Computed values

methyl-terminated amorphous SiO2 with residual OH (2.8 Si-CH3 and 1.4 OH per nm²), a model of SiOCH, reaction Ru(tmm)(CO)3 → Ru(tmm)(CO)2* + CO (Ru(tmm)(CO)3 = tricarbonyl(trimethylenemethane)ruthenium) at a full inhibitor layer of butanoic acid (bound by nPrCOOH + OH* → C4H7O2* + H2O; 0.7 per nm²), lateral cell area 1.45 nm², under 10 Pa of gas by transition-state theory on ωB97M-V//r²SCAN+rVV10 (remark: not checked against measurements; an unconfirmed saddle; one patch of a glass that a learned potential made; the slab may have a lower form; with estimated vibrations) -> Arrhenius activation energy of the reaction from the adsorbed state at 250 °C 1.55 eV, log10 of the forward rate constant from the adsorbed state (s⁻¹) at 250 °C -1.9, decadic logarithm of the reverse reaction rate constant, k in s⁻¹, at 250 °C 8.1, base-10 logarithm of the reactive sticking coefficient, 250 °C -14.8